Calculated properties

With r2SCAN, we obtain for an O atom (bonded to 2 In and 2 Zn; 3.29 Å from the defect) at an O vacancy holding one H (charge +1; as H on metal; the missing O was bonded to 2 In and 2 Zn; nearest metals Zn at 1.8 Å, In at 2.0 Å, In at 2.5 Å, Zn at 2.7 Å and In at 3.5 Å) in amorphous oxide with a metal composition of In:Ga:Zn = 2:1:3 (remark: not checked against measurements; a learned potential made the glass; without the cell's charged background, about 0.2 eV higher per unit of positive charge; with the core hole its sign may differ) an initial-state oxygen 1s core-electron binding energy minus its mean value in the film without defects of 0.15 eV and an initial-state oxygen 1s core-electron binding energy minus that of the same atom without the defect of 0.15 eV.
Calculations on a single Pd adatom at a close-packed step of Mo(110) with RPBE (remark: the same calculation in r2SCAN+rVV10 missed its lab check on metal adatoms) yield an adsorption energy at the step foot, relative to the free atom (negative = bound) of -4.001 eV.